Calculated properties

1. cubic Co6In2CN (space group No. 225): PBEsol+SOC (remark: doubtful: it includes the strain energy of another functional's geometry) formation energy referenced to the Pm-3m phases of Co3InN and Co3InC 15.08 meV atom⁻¹